Calculated properties

Ca3Mg2Cu2P4 (P-3m1), neutral Cu-on-P antisite (7-fold site), 33-atom cell, from the pure elements; PBEsol+D3 (remark: doubtful: it includes the strain energy of another functional's geometry); formation energy E_f 4.2 eV
CuSrAsF (100) (No. 129), d_slab = 10.2 Å; DFT (r2SCAN); density of states N(E) averaged over approximately EF ± 0.2 eV 0.299 states/eV per atom
Mo3TiSe6Te2 (No. 44), arsenic dopant on a selenium site (next to 3 Mo), sublattice concentration 1/12; DFT-LDA; density of states N(E) averaged over approximately EF ± 0.4 eV 0.580 states/eV per atom
CaMg8Rh4 (C2/m), neutral Mg vacancy (next to 1 Ca, 5 Mg and 4 Rh), 26-atom cell, from the pure elements; DFT (r2SCAN); formation energy E_f 0.9 eV
Pd7Rh2 (No. 162); PET-MAD-S 1.6 (machine-learned potential); K0 205 GPa
Rh2FeTi3 (No. 123); DFT (r2SCAN); ΔEf -0.6 eV per atom
La4SeS3O4 (Cm); vdW-DF2 (remark: doubtful: it includes the strain energy of another functional's geometry); ΔEf -2.9 eV per atom
Al2Ga2ZnMgO8 (No. 44); vdW-DF-cx; cell volume per atom 10 Å³ per atom
Hg7Se2Te5 (No. 8), neutral antisite mercury on the tellurium sublattice (site 4 of 5), 42-atom host supercell, chemical potentials taken from the elemental phases; rMS-RPBEl (remark: doubtful: it includes the strain energy of another functional's geometry); formation energy E_f 1.5 eV
CuY3O6 (No. 2); SevenNet-l3i5 (machine-learned potential); Voigt–Reuss–Hill shear modulus 59.75 GPa; Hill-averaged Young's modulus 156.4 GPa; ν (Hill average) 0.309; longitudinal wave velocity of the polycrystalline aggregate 6.368 km/s; polycrystalline transverse sound velocity 3.351 km/s; Debye temperature (elastic) 470.8 K
In2PdSr2, (001)-oriented slab, thickness: approx. 11 Å, indexing: ordered cell, substitution: Al for outermost In; hybrid DFT (HSE06); density of states N(E) averaged over approximately EF ± 0.2 eV 0.526 states/eV per atom
BiSnBa2O6 (No. 225), neutral missing barium atom, 40-site supercell; DFT (r2SCAN) (remark: doubtful); density of states N(E) averaged over approximately EF ± 0.4 eV 0.080 states/eV per atom
ScNiSi3 (Cmmm), neutral Si vacancy (site 3 of 3), 50-atom cell, from the pure elements; PET-MAD-S 1.6 (machine-learned potential); formation energy E_f 1.8 eV
Ni3Zr2 (No. 64); r2SCAN+rVV10; density of states N(E) averaged over approximately EF ± 0.4 eV 0.942 states/eV per atom
AlGa2P2Sb (010) (No. 8), d_slab = 8.0 Å; hybrid DFT (HSE06); average nearest-neighbor distance 2.387 Å; height difference between the highest and lowest nuclei in the film 6.935 Å; smallest interatomic separation 2.318 Å
Bi2Zn3MgSb2N8 (No. 1); hybrid DFT (HSE06); calculated energy band gap 1.6 eV
ZrHfAsP (No. 164), neutral missing hafnium atom, 32-site supercell; DFT (PBEsol); density of states N(E) averaged over approximately EF ± 0.4 eV 0.365 states/eV per atom
L12 Ni3Fe (Pm-3m), Ga substituting for Fe, 1 in 8; MACE-MPA-0 (machine-learned potential); substitution energy -0.8 eV
Rh3NiAl4 (P4/mmm), neutral Rh-on-Al antisite (8-fold site), 32-atom cell; HISS; density of states N(E) averaged over approximately EF ± 0.4 eV 0.308 states/eV per atom
In3Te4 (No. 166), magnesium dopant on an indium site (site 2 of 2), sublattice concentration 1/12; r2SCAN+D3(BJ) (remark: doubtful); density of states N(E) averaged over approximately EF ± 0.4 eV 0.203 states/eV per atom
B2Al3In3Sb4As4 (No. 5); hybrid DFT (HSE06); calculated energy band gap 0.2 eV
PdTa2S6 (No. 12), zirconium dopant on a tantalum site, sublattice concentration 1/6; vdW-DF-cx; density of states N(E) averaged over approximately EF ± 0.4 eV 0.226 states/eV per atom
VTiO4 (110) (No. 51), d_slab = 7.9 Å; DFT (PBEsol); density of states N(E) averaged over approximately EF ± 0.2 eV 0.301 states/eV per atom; spin polarization around the Fermi energy 76.92 %; largest atomic spin magnetic moment 1.092 Bohr magnetons
CrSCl (No. 59), ultrathin sheet, N = 2 layers; rVV10; electron affinity 5.8 eV